First-principles data

Ruddlesden-Popper phase Sr4Ti3O10 with 1 La-for-Sr and 1 Sc-for-Ti substitutions per 2 formula units, relaxed to zero stress, lowest-energy configuration sampled, SG P1 | r2SCAN+rVV10 (remark: not checked against measurements; the Ruddlesden-Popper cell can't hold tilts that may lower it) | mean distance between scandium and its coordinating neighbours 2.061 angstrom | shortest Sc bond length 2.048 angstrom | effective coordination number of Sc 6 | largest deviation of Sc from its ideal lattice site 0.04 angstrom | largest deviation of O from its ideal lattice site 0.44 angstrom